Calculated properties

a mean-field microkinetic model on rev-vdW-DF2 (worse than guessing on published processes) predicts that thermal ALD of Ir on Ir(100) using Ir(acac)(CO)₂ and CH₃OH (doses: 10 Pa for 2 s then 100 Pa for 10 s, with 5 s purges, acac: acetylacetonate) (remark: this model missed its lab check; the model has no sink for the precursor's carbon, so any that stays limits growth; no growth of Ir, with solid C favoured; that may be false, as this functional puts deposition too far uphill) has a net Ir growth per cycle (100 °C) of 0.00 atoms/nm², a net Ir growth per cycle (200 °C) of 0.00 atoms/nm², a net Ir growth per cycle (300 °C) of 0.00 atoms/nm² and a net Ir growth per cycle (400 °C) of 0.00 atoms/nm².